{"formula": "ScI3 adsorbed on Al/Sc-terminated Al3Sc(111) precovered with 5.2 I per nm²", "case": "1.16 nm² cell", "xc": "rev-vdW-DF2", "remark": "an adsorbed state may be short-lived", "shortest Sc–Al bond length between adsorbate and surface [Å]": 2.92, "shortest I–Sc bond length between adsorbate and surface [Å]": 2.93, "length of the longest Sc-I bond within the adsorbed species [Å]": 2.79}